DFT results

Crystal  Space group  System  Functional  Result
Cs<sub>2</sub>KVF<sub>6</sub>  Fm-3m, #225  -  DFT (PBE)  enthalpy of formation -2.9 eV/atom
VAuAl  P63/mmc  no spin  r2SCAN meta-GGA  bulk modulus B 166 GPa